{"formula": "Cu6 Ga6 Zr1", "sg": "C2/m", "case": "neutral V_Cu (site 1 of 2), 26-atom cell", "xc": "HSE06", "DOS within ~0.4 eV of EF [states/eV per atom]": 0.229}
{"formula": "body-centered tetragonal indium", "case": "Hg_In, 1 in 32", "xc": "r²SCAN+SOC", "DOS within ~0.4 eV of EF [states/eV per atom]": 0.402}
{"formula": "As1 Se3 Y4", "sg": "Pm3̄m", "case": "Lu_Y (next to 2 As and 4 Se), 1 in 16", "xc": "r2SCAN", "DOS within ~0.4 eV of EF [states/eV per atom]": 0.418}
{"formula": "Ag14 Au1 Zn1", "sg": "Amm2", "case": "neutral Zn_Ag (site 1 of 7), 32-atom cell", "xc": "LDA", "DOS within ~0.4 eV of EF [states/eV per atom]": 0.259}
{"formula": "HfZrTi4N6", "sg": "P3m1", "case": "neutral N vacancy (site 5 of 6), 48-atom cell", "xc": "PBEsol", "DOS within ~0.4 eV of EF [states/eV per atom]": 0.385}
{"formula": "Cu5 Ga6 Sc1 Si1", "sg": "P1", "case": "middle pair", "xc": "r2SCAN", "DOS within ~0.4 eV of EF [states/eV per atom]": 0.250}
{"formula": "Ag1 Au2 Zn1", "sg": "P4/mmm", "case": "neutral Nᵢ, 32-atom cell", "xc": "HSE06", "DOS within ~0.4 eV of EF [states/eV per atom]": 0.195}
{"formula": "Ba2 Co1 O6 U1", "sg": "Fm3̄m", "xc": "PBEsol+SOC", "remark": "doubtful", "DOS within ~0.4 eV of EF [states/eV per atom]": 0.511}
{"formula": "ordered NbS₀.₅Se₁.₅", "sg": "P6̄m2", "case": "neutral S_Se (site 3 of 3), 36-atom cell", "xc": "GFN1-xTB (tight binding)", "DOS within ~0.4 eV of EF [states/eV per atom]": 1.131}
{"formula": "Co3 Mo2 Nb2", "sg": "P3m1", "xc": "r2SCAN", "remark": "doubtful", "DOS within ~0.4 eV of EF [states/eV per atom]": 0.921, "energy of mixing ΔE_mix (reference states: Mo₄Co₃ and Nb₄Co₃, both in space group P6/mmm) [meV per atom]": -23.15}
{"formula": "Mg2Pt3Ga2", "sg": "R-3m", "case": "Al substituting for Ga, 1 in 14", "xc": "HSE06", "DOS within ~0.4 eV of EF [states/eV per atom]": 0.197}
{"formula": "As2 Ga1 In5 Sb4", "sg": "Pm", "case": "Sn_Sb (site 4 of 4), 1 in 8", "xc": "HSE06", "DOS within ~0.4 eV of EF [states/eV per atom]": 0.386}